| formula | case | method | remark | E_des [eV] |
|---|---|---|---|---|
| H-covered InP(001)-2×2 | reaction H* → H(g) (desorption of a radical) at a surface P atom, one H on each dimer, 1.39 nm² cell | RPBE//r²SCAN+rVV10 | not checked against measurements | 3.18 |
| H-precovered 4H-SiC(000-1) surface with bilayer steps, bare only where the reaction needs open sites | reaction Cl* → Cl(g) (desorption of a radical) at a surface Si atom at a step's edge, a neighbouring Si bears H, 2.62 nm² cell | ωB97M-V//r²SCAN+rVV10 | not checked against measurements | 5.10 |
| otherwise clean GaAs(110) surface | reaction H* → H(g) (desorption of a radical) at a surface Ga atom, a neighbouring As bears nothing, 1.35 nm² cell | rev-vdW-DF2//r²SCAN+rVV10 | not checked against measurements | 1.67 |
| H/GaN(0001) | reaction H* → H(g) (desorption of a radical) at a surface Ga atom, H on three top atoms in four, 1.05 nm² cell | ωB97M-V//r²SCAN+rVV10 | not checked against measurements | 3.74 |
| otherwise H-covered 4H-SiC(0001) | reaction SiH3* → SiH3(g) (desorption of a radical) at a surface Si atom, a neighbouring Si bears H, 0.98 nm² cell | rev-vdW-DF2//r²SCAN+rVV10 | not checked against measurements | 3.11 |
| otherwise clean GaSb(110) surface | reaction CH3* → CH3(g) (desorption of a radical) at a surface Ga atom, a neighbouring Sb bears nothing, 1.58 nm² cell | HSE06-D3(BJ)//r²SCAN+rVV10 | not checked against measurements; its electronic state is in doubt | 1.45 |
| H/AlN(0001) | reaction H* → H(g) (desorption of a radical) at a surface Al atom, H on three top atoms in four, 1.00 nm² cell | HSE06-D3(BJ)//r²SCAN+rVV10 | not checked against measurements | 3.74 |
| mixed-dimer (2×4) reconstruction of otherwise bare GaP(001) | reaction H* → H(g) (desorption of a radical) at a surface Ga atom, a neighbouring P bears nothing, 2.36 nm² cell | rev-vdW-DF2//r²SCAN+rVV10 | not checked against measurements | 1.75 |
| H-terminated InN(0001) apart from the reaction site | reaction CH3* → CH3(g) (desorption of a radical) at a surface In atom, H on three top atoms in four, a neighbouring In bears H, 1.30 nm² cell | rev-vdW-DF2//r²SCAN+rVV10 | not checked against measurements | 2.22 |
| H-covered diamond(001)-2×1 | reaction H* → H(g) (desorption of a radical) at a surface C atom, 1.01 nm² cell | HSE06-D3(BJ)//r²SCAN+rVV10 | not checked against measurements | 4.64 |
| otherwise H-covered GaN(0001)-2×2 with N adatoms | reaction Cl* → Cl(g) (desorption of a radical) at a surface Ga atom, 1.05 nm² cell | rev-vdW-DF2//r²SCAN+rVV10 | not checked against measurements | 4.82 |